First-principles data

Formula; Space group; System; Method; Remark; Nearest-neighbour N–La distance, charge state -1 [Å]; N displacement from the ideal lattice site, charge state -1 [Å]
hexagonal La2O3; P-3m1; N(O) defect, 1a site, nearest neighbours 6 La + 6 O, d_avg = 2.94 Å; DD-RSH-CAM; this charge state isn't settled; 2.68; 0.01